Simulation summary

Crystal  Symmetry  Theory  Magnetization M [μB per atom]
scheelite-type potassium pertechnetate  I4₁/a  r²SCAN  0.0